First-principles data

When tetragonal SrNd₂Al₂O₇ (strontium neodymium aluminum oxide) (space group I4/mmm) is calculated with r2SCAN+rVV10, the heat of formation is -3.58 eV/atom.
When monoclinic Ni₇Sn₈ intermetallic (space group P2/m) is calculated with linear response in r2SCAN, the electron-phonon coupling constant λ is 0.243.
When Zr4ON3 (space group Cmmm) is calculated with phonons alone in r2SCAN, at 300 K, the electron λ_mfp (300 K, r2SCAN, any SOC correction applied) is 3.7 nm and the resistivity due to electron-phonon scattering at room temperature is 28.86 uOhm cm.
When Tl3SiTe3 (space group P-1) is calculated with Boltzmann equation in r2SCAN, the average phonon linewidth-to-frequency ratio at room temperature from the Boltzmann transport equation with r2SCAN is 10.20 %.
When Zn2SeS (space group P-4m2) is calculated with HSE06, the computed direct band gap is 2.82 eV.
When hexagonal cadmium hydroxychloride (space group P6₃mc) is calculated with HSE06+D3 (remark: with a line 82% as strong at 3782 cm⁻¹), the ν (strongest IR line, HSE06) is 739 cm-1.
When monoclinic GaAl₂P₃ (gallium aluminum phosphide) (space group Cc) is calculated with HSE06, the κ_ph(300 K) along a from HSE06 Boltzmann transport calculations is 41.16 W/(m·K), the phononic thermal conductivity κ_ph parallel to the crystallographic b axis at room temperature from the BTE at the HSE06 level is 36.24 W/(m·K), the HSE06 κ_ph(300 K) along the crystallographic c axis from the Peierls–Boltzmann equation is 41.48 W/(m·K), the mean free path above which phonons carry half of the heat at room temperature (Boltzmann transport, HSE06) is 440.7 nm, the isotropic average of κ_l at room temperature in the absence of isotopic disorder (HSE06 Boltzmann transport calculation) is 40.77 W/(m·K) and the 4-phonon scattering normalised by total scattering for heat-transporting modes at room temperature (phonon Boltzmann equation, HSE06 hybrid DFT) is 4.8 %.
When monoclinic gallium vanadate (space group P2/c) is calculated with r2SCAN, the heat of formation is -2.29 eV/atom.
When LuZnSn (space group P63/mmc) is calculated with r2SCAN with the coupling to phonons, the electronic specific heat coefficient γ calculated with r2SCAN is 1.15 mJ/(mol K²).
We ran HSE06 on tetragonal Ba₅OS₄ (space group I4) and found that its computed electronic band gap is 3.24 eV.
We ran r2SCAN on cubic Ru₂MnAl intermetallic (space group Fm-3m) and found that its maximum on-site magnetic moment is 2.97 μB, its magnetisation μ_0M is 0.00 T, its magnitude of the spin polarisation P at the Fermi energy is 0.00 % and its lowest energy among non-FM spin configurations, referenced to FM is -68 meV per magnetic atom.
When monoclinic Ba₂TaN₃ (barium tantalum nitride) (space group C2/c) is calculated with r2SCAN, Reuss's bound at 300 K, the B_R (300 K, r2SCAN) is 62.4 GPa.
We ran r2SCAN on monoclinic BeSnAsP(110) (space group Cc) (remark: may be polar) and found that its γ_surf is 1.03 J m⁻².
We ran r2SCAN on Sc4Ru7Ge6 (space group Im-3m) and found that its net spin moment is 0.00 μB/atom.
We ran G₀W₀@r2SCAN on ZnAlAsS (space group Pca21) (start: r²SCAN) and found that its lowest direct E_g^QP (G0W0 from r2SCAN) is 3.34 eV and its difference between the direct and fundamental band gaps (G0W0 from r2SCAN) is 0.00 eV.
We ran r2SCAN+rVV10 on chalcopyrite zinc tin arsenide(213) (space group I-42d) and found that its γ_surf is 0.92 J m⁻².
We ran r2SCAN on orthorhombic ruthenium sesquisilicide (space group Pbcn) and found that its G-modulus is 128 GPa and its modulus of elasticity in tension is 321 GPa.
We ran PBEsol on tetragonal BaLaBi intermetallic (space group I4/mmm) and found that its density is 7.05 g/cm³, its energy relative to the most stable decomposition products is 20 meV/atom and its total DOS at the Fermi energy is 1.24 per eV per atom.
When orthorhombic TaNbW intermetallic (space group Fmm2) is calculated with Eliashberg theory (on r2SCAN's linear response, with PBEsol's spin-orbit correction), the ξ_0 (clean limit, r2SCAN + any SOC correction) is 201 nm, the product λ⟨ω²⟩ of EPC constant and mean square phonon frequency is 198 meV² and the logarithmic moment ω_log of the Eliashberg spectral function at the r2SCAN level, after any spin-orbit correction is 15.2 meV.
When SrB2S4 (space group P21/c) is calculated with r2SCAN, the density is 2.97 g/cm³, the energy relative to the most stable decomposition products is -18 meV/atom and the cohesive energy (E_coh) is 4.79 eV/atom.
When tetragonal Rh₄Pd₂In₂C (rhodium palladium indium carbide) (space group I4/mmm) is calculated with r2SCAN, the maximum on-site magnetic moment is 0.12 μB, the magnetisation μ_0M is 0.06 T and the magnitude of the spin polarisation P at the Fermi energy is 15 %.
When monoclinic Cs₂GeS₃ (space group C2/m) is calculated with r2SCAN+rVV10, the net spin moment is 0.00 μB/atom.
When cubic Ba₂InSbO₆ (space group Fm-3m) is calculated with HSE06, the computed electronic band gap is 2.71 eV.
When a (0001) slab of rhombohedral Ta₂Cr₂C₃ (tantalum chromium carbide) (space group R-3m) (spin polarisation off) is calculated with PBEsol, the work function is 4.37 eV.
We ran optB86b-vdW on AlB2-type TaB2 (space group P6/mmm) and found that its net spin moment is 0.00 μB/atom.
When La4Ti3O12 (space group R-3) is calculated with Boltzmann equation in the hybrid HSE06, the κ_C/(κ_P + κ_C) at room temperature (phonon BTE, HSE06) is 26.52 %, the anisotropy factor κ_lat(max)/κ_lat(min) at room temperature from the BTE with the HSE06 hybrid functional is 1.11, the lowest directional lattice thermal conductivity at room temperature from the Boltzmann transport equation with HSE06 is 2.40 W/(m·K), the average fractional linewidth Γ/ω at room temperature from the HSE06 phonon BTE is 3.57 % and the directionally averaged HSE06 κ_L at room temperature is 2.58 W/(m·K).
We ran r2SCANh on Bi2Mo2O9 (space group Pbcn) and found that its net spin moment is 0.00 μB/atom.
When orthorhombic Sc₂Te (scandium telluride) (space group Pnma) is calculated with r2SCAN+rVV10, the computed electronic band gap is 0.00 eV.
When rhombohedral Y₃InO₆ (yttrium indium oxide) (space group R-3) is calculated with r2SCAN+rVV10, the G-modulus is 61 GPa and the modulus of elasticity in tension is 162 GPa.
We ran r2SCAN on monoclinic Ti₅O₂ (titanium oxide) (space group C2/c) and found that its G-modulus is 89 GPa and its modulus of elasticity in tension is 228 GPa.
When In2SbP (space group I-42d) is calculated with HSE06, the computed direct band gap is 0.68 eV.
We ran r2SCAN, quasi-harmonic to first order on Y2Ni2Hg (space group Cmmm) and found that its α_V/3 at room temperature (r2SCAN) is 13.17 10⁻⁶/K, its r²SCAN mean coefficient of linear thermal expansion (CLTE) between 300 and 1000 K is 13.6 10⁻⁶/K, its Grüneisen γ (300 K, r²SCAN) is 1.63 and its isochoric temperature derivative of pressure at room temperature from r2SCAN is 3.33 MPa/K.